We ran PBEsol on r²SCAN geometries on tantalum diffusing by the vacancy mechanism in IrAl (Pm-3m) (substituting for Ir, as a complex with a vacant Ir site) and found that its m_Ta at the TS is 0 μB.